Simulation summary

At the HSE06 level, Ga<sub>4</sub>AlP<sub>4</sub>Sb (#44) ((001) biaxial strain, ε = -1%) shows a mean atomic volume of 21.7 Å³ per atom. According to PET-MAD-S 1.6+D3(BJ) (machine-learned potential), ordered K<sub>0.75</sub>Rb<sub>0.25</sub>I (#65) has a wavenumber of the lowest-lying optical phonon at the Brillouin zone centre (negative if imaginary) of 27.81 cm-1. At the rev-vdW-DF2 level, tetragonal Cr2NiPtN (P4/mmm) (remark: doubtful: it includes the strain energy of another functional's geometry) shows a mixing enthalpy with respect to Pm-3m Ni<sub>3</sub>PtN and Pm-3m Cr<sub>3</sub>PtN of 41.86 meV atom⁻¹. According to r2SCAN, MgAl<sub>2</sub>HfO<sub>6</sub> (#146) (remark: doubtful) has a hole conductivity effective mass (directional harmonic mean) of 1.141 m_e.